First-principles data

formula & symmetry & theory & result \\
\hline
Pt$_{2}$AuCu$_{3}$ & P4/mmm & HSE06 & bulk modulus K 176 GPa \\
Ag$_{2}$CdGeS$_{2}$Te$_{2}$ & C2 & MACE-MPA-0 (machine-learned potential) & V/N 28.3 Å³/atom \\
CaPdPtGa$_{2}$ & I$\bar{4}$m2 & PET-OMat-S (machine-learned potential) & stiffness matrix element C44 36.41 GPa; Poisson's ratio (Hill) 0.369; longitudinal sound velocity v$_{l}$ (polycrystalline) 3.654 km s⁻¹; polycrystalline transverse sound velocity 1.665 km s⁻¹; Debye temperature from elastic constants 208.9 K \\
SnMoS$_{3}$Te & P3m1 & HSE06+D3(BJ) & lowest optical phonon frequency at Γ (imaginary shown as negative) 28.46 cm^-1 \\